Computed values

compound	system	theory	remark	isotropic ¹⁷⁷Hf hyperfine coupling a [MHz]	axial ¹⁷⁷Hf hyperfine coupling b (A∥ = a + 2b) [MHz]
monoclinic hafnium oxide	substitutional In on the Hf site adjacent to a Cu interstitial, charge -1, spin 1/2, about C1 symmetry, nucleus: Hf with 7 O at 2.04 to 2.28 Å, 4.36 Å from the atom with the most spin	r²SCAN on HSE06 geometries	hardly checked against measurements for such a metal; this charge is never the stable one; the orbital term is left out, and may be large; the isotropic part lacks core polarization	38.7	1.05